{"formula": "tetragonal palladium indium tantalum oxide PdInTaO6", "sg": "P42nm", "xc": "r²SCAN", "band-gap shift per unit pressure [meV/GPa]": 16.6, "calculated ∂E_g/∂(ln V) [eV]": -3.56, "calculated logarithmic volume derivative of the minimum direct bandgap [eV]": -5.63, "hydrostatic bulk modulus [GPa]": 214}
{"formula": "Zn2InGaO5", "sg": "P63/mmc", "xc": "r²SCAN", "band-gap shift per unit pressure [meV/GPa]": 19.5, "calculated ∂E_g/∂(ln V) [eV]": -3.37, "calculated logarithmic volume derivative of the minimum direct bandgap [eV]": -3.37, "hydrostatic bulk modulus [GPa]": 173}
{"formula": "SrSn3Te4", "sg": "Cmmm", "xc": "r2SCAN+rVV10", "band-gap shift per unit pressure [meV/GPa]": -66.9, "calculated ∂E_g/∂(ln V) [eV]": 2.91, "calculated logarithmic volume derivative of the minimum direct bandgap [eV]": 2.66, "hydrostatic bulk modulus [GPa]": 43.5}
{"formula": "K3LaTe2O9", "sg": "P63/mmc", "xc": "r²SCAN", "band-gap shift per unit pressure [meV/GPa]": 74.9, "calculated ∂E_g/∂(ln V) [eV]": -6.72, "calculated logarithmic volume derivative of the minimum direct bandgap [eV]": -6.72, "hydrostatic bulk modulus [GPa]": 89.6}
{"formula": "CaNbF7", "sg": "P21/m", "xc": "r²SCAN", "band-gap shift per unit pressure [meV/GPa]": 0.2, "calculated ∂E_g/∂(ln V) [eV]": -0.01, "calculated logarithmic volume derivative of the minimum direct bandgap [eV]": -0.32, "hydrostatic bulk modulus [GPa]": 63.4}
{"formula": "monoclinic cerium tantalum oxide CeTa3O9", "sg": "C2/m", "xc": "r2SCAN+U", "band-gap shift per unit pressure [meV/GPa]": -28.5, "calculated ∂E_g/∂(ln V) [eV]": 5.71, "calculated logarithmic volume derivative of the minimum direct bandgap [eV]": 5.48, "logarithmic derivative of the magnetic moment with respect to volume": 0.10, "hydrostatic bulk modulus [GPa]": 201}
{"formula": "orthorhombic copper platinum oxide CuPtO2", "sg": "Pmna", "xc": "r²SCAN", "band-gap shift per unit pressure [meV/GPa]": 6.0, "calculated ∂E_g/∂(ln V) [eV]": -1.04, "calculated logarithmic volume derivative of the minimum direct bandgap [eV]": -1.68, "logarithmic derivative of the magnetic moment with respect to volume": 0.07, "hydrostatic bulk modulus [GPa]": 175}
{"formula": "La3FeO6", "sg": "Cmc21", "xc": "r2SCAN+U", "band-gap shift per unit pressure [meV/GPa]": -5.9, "calculated ∂E_g/∂(ln V) [eV]": 0.73, "calculated logarithmic volume derivative of the minimum direct bandgap [eV]": 1.69, "logarithmic derivative of the magnetic moment with respect to volume": 0.02, "hydrostatic bulk modulus [GPa]": 122}
{"formula": "monoclinic cesium silver hydride Cs2AgH3", "sg": "C2/c", "xc": "r²SCAN", "band-gap shift per unit pressure [meV/GPa]": 50.3, "calculated ∂E_g/∂(ln V) [eV]": -0.55, "calculated logarithmic volume derivative of the minimum direct bandgap [eV]": -1.61, "hydrostatic bulk modulus [GPa]": 10.9}
{"formula": "hexagonal barium gallate (BaGa2O4)", "sg": "P63", "xc": "r²SCAN", "band-gap shift per unit pressure [meV/GPa]": 12.9, "calculated ∂E_g/∂(ln V) [eV]": -1.02, "calculated logarithmic volume derivative of the minimum direct bandgap [eV]": -1.02, "hydrostatic bulk modulus [GPa]": 79.6}
{"formula": "helvite (Be3Mn4Si3O12S)", "measured": "bulk modulus = 111 GPa (helvite, single crystal, single-crystal compression)", "xc": "r2SCAN+U", "band-gap shift per unit pressure [meV/GPa]": 11.7, "calculated ∂E_g/∂(ln V) [eV]": -1.41, "calculated logarithmic volume derivative of the minimum direct bandgap [eV]": -1.61, "logarithmic derivative of the magnetic moment with respect to volume": 0.07, "hydrostatic bulk modulus [GPa]": 121}
{"formula": "orthorhombic strontium calcium zinc antimonide SrCaZnSb2", "sg": "Cmc21", "xc": "r2SCAN+rVV10", "band-gap shift per unit pressure [meV/GPa]": -77.2, "calculated ∂E_g/∂(ln V) [eV]": 3.10, "calculated logarithmic volume derivative of the minimum direct bandgap [eV]": 2.29, "hydrostatic bulk modulus [GPa]": 40.1}
{"formula": "YFeGe2O7", "sg": "C2/m", "xc": "r2SCAN+U", "band-gap shift per unit pressure [meV/GPa]": -3.3, "calculated ∂E_g/∂(ln V) [eV]": 0.35, "calculated logarithmic volume derivative of the minimum direct bandgap [eV]": 0.14, "logarithmic derivative of the magnetic moment with respect to volume": 0.04, "hydrostatic bulk modulus [GPa]": 106}
{"formula": "defect stannite zinc thiogallate", "xc": "r²SCAN", "band-gap shift per unit pressure [meV/GPa]": 65.5, "calculated ∂E_g/∂(ln V) [eV]": -3.46, "calculated logarithmic volume derivative of the minimum direct bandgap [eV]": -3.46, "hydrostatic bulk modulus [GPa]": 52.8}
{"formula": "MnAl2Te4", "sg": "I-42m", "xc": "r2SCAN+rVV10", "band-gap shift per unit pressure [meV/GPa]": -66.6, "calculated ∂E_g/∂(ln V) [eV]": 2.28, "calculated logarithmic volume derivative of the minimum direct bandgap [eV]": -0.79, "logarithmic derivative of the magnetic moment with respect to volume": 0.06, "hydrostatic bulk modulus [GPa]": 34.2}
{"formula": "orthorhombic indium aluminum nitride InAl2N3", "sg": "Cmc21", "xc": "r²SCAN", "band-gap shift per unit pressure [meV/GPa]": 31.6, "calculated ∂E_g/∂(ln V) [eV]": -5.88, "calculated logarithmic volume derivative of the minimum direct bandgap [eV]": -5.88, "hydrostatic bulk modulus [GPa]": 186}
{"formula": "cubic ordered Hg0.125Cd0.875Te", "sg": "F-43m", "xc": "r2SCAN+rVV10", "band-gap shift per unit pressure [meV/GPa]": 63.8, "calculated ∂E_g/∂(ln V) [eV]": -2.73, "hydrostatic bulk modulus [GPa]": 42.8}
{"formula": "monoclinic cesium sodium cobalt fluoride Cs2NaCoF6", "sg": "C2/m", "xc": "r2SCAN+U", "band-gap shift per unit pressure [meV/GPa]": 14.6, "calculated ∂E_g/∂(ln V) [eV]": -0.57, "calculated logarithmic volume derivative of the minimum direct bandgap [eV]": -0.57, "logarithmic derivative of the magnetic moment with respect to volume": 0.01, "hydrostatic bulk modulus [GPa]": 39.2}
{"formula": "triclinic AuPSe4", "sg": "P-1", "xc": "r2SCAN+rVV10", "band-gap shift per unit pressure [meV/GPa]": -104, "calculated ∂E_g/∂(ln V) [eV]": 1.20, "calculated logarithmic volume derivative of the minimum direct bandgap [eV]": 1.49, "hydrostatic bulk modulus [GPa]": 11.6}
{"formula": "triclinic C14H18N2O", "sg": "P-1", "xc": "r2SCAN+rVV10", "band-gap shift per unit pressure [meV/GPa]": -98.3, "calculated ∂E_g/∂(ln V) [eV]": 1.07, "calculated logarithmic volume derivative of the minimum direct bandgap [eV]": 0.98, "hydrostatic bulk modulus [GPa]": 10.8}
{"formula": "orthorhombic bismuth tantalum oxide Bi3TaO7", "sg": "C2221", "xc": "r²SCAN", "band-gap shift per unit pressure [meV/GPa]": -9.8, "calculated ∂E_g/∂(ln V) [eV]": 1.18, "calculated logarithmic volume derivative of the minimum direct bandgap [eV]": -0.07, "hydrostatic bulk modulus [GPa]": 120}
{"formula": "orthorhombic Nd4N2Te3", "sg": "Pnma", "xc": "r2SCAN+rVV10", "remark": "4f levels left out", "band-gap shift per unit pressure [meV/GPa]": -42.7, "calculated ∂E_g/∂(ln V) [eV]": 2.42, "calculated logarithmic volume derivative of the minimum direct bandgap [eV]": 3.20, "hydrostatic bulk modulus [GPa]": 56.8}
{"formula": "trigonal barium silver scandium fluoride BaAgScF6", "sg": "P-31c", "xc": "r²SCAN", "band-gap shift per unit pressure [meV/GPa]": -8.6, "calculated ∂E_g/∂(ln V) [eV]": 0.40, "calculated logarithmic volume derivative of the minimum direct bandgap [eV]": 0.40, "hydrostatic bulk modulus [GPa]": 47.1}
{"formula": "trigonal Y3ScC2S2", "sg": "P3m1", "xc": "r²SCAN", "band-gap shift per unit pressure [meV/GPa]": -21.1, "calculated ∂E_g/∂(ln V) [eV]": 2.43, "calculated logarithmic volume derivative of the minimum direct bandgap [eV]": 2.31, "hydrostatic bulk modulus [GPa]": 115}